{"compound": "diamond cubic Si", "space_group": "Fd-3m", "system": "Tc on Si's site, charge 0, spin 1/2, about D2d symmetry, nucleus: Si with 4 Si at 2.36 Å, 5.93 Å from the atom with the most spin, mean of 4 alike", "method": "hybrid DFT (HSE06)", "integrated spin magnetization in the atom's Voronoi volume [electrons]": 0.003, "net p-electron spin within the atom's projector augmented-wave sphere [electrons]": 0.001}